AM05 predicts that GeSi3 in P3m1 (-1.6% biaxial strain in the (0001) plane) (remark: doubtful: the gap is so narrow that the bands may be inverted) has a conduction-band effective mass of 0.24 m_0.
PBEsol predicts that Al2 Ge1 Mg1 N4 in I-4 has a static refractive index n(0) averaged over directions of 2.215 and an optical anisotropy Δn (n$_{e}$ − n$_{o}$) of -0.013.